Computed values

Ta3Nb4N7 (space group I4/mmm), I4/mmm order with 38% unlike pairs by PET-OMat-S (machine-learned potential) → energy measured from that of the I4/mmm ordering with an unlike-pair fraction of 57% 8.421 meV per atom